According to transition-state theory with Eckart tunneling on PBE0-D3(BJ)//ωB97X-D3(BJ), the homogeneous gas reaction in which MoO$_{2}$F$_{2}$ and SiH$_{2}$Cl$_{2}$ swap ligands to yield MoH(O)$_{2}$F and SiHCl$_{2}$F (remark: not checked against measurements) has a log₁₀ of the rate coefficient in cm³ molecule⁻¹ s⁻¹ at 100 °C in the high-pressure limit of -24.4, a log₁₀ of the rate coefficient in cm³ molecule⁻¹ s⁻¹ at 200 °C in the high-pressure limit of -22.4, a log₁₀ of the rate coefficient in cm³ molecule⁻¹ s⁻¹ at 300 °C in the high-pressure limit of -21.1 and a log₁₀ of the rate coefficient in cm³ molecule⁻¹ s⁻¹ at 400 °C in the high-pressure limit of -20.2. At the transition-state theory with Eckart tunneling on PBE0-D3(BJ)//ωB97X-D3(BJ) level, the insertion Zn(CH$_{3}$)$_{2}$(g) + SiF$_{2}$(g) → Zn(SiF$_{2}$CH$_{3}$)(CH$_{3}$)(g) (remark: the same calculation in ωB97M-V missed its lab check on rates; may be far slower at low pressure) shows a log₁₀ of the rate coefficient in cm³ molecule⁻¹ s⁻¹ at 100 °C in the high-pressure limit of -12.6, a log₁₀ of the rate coefficient in cm³ molecule⁻¹ s⁻¹ at 200 °C in the high-pressure limit of -12.9, a log₁₀ of the rate coefficient in cm³ molecule⁻¹ s⁻¹ at 300 °C in the high-pressure limit of -13.1 and a log₁₀ of the rate coefficient in cm³ molecule⁻¹ s⁻¹ at 400 °C in the high-pressure limit of -13.1.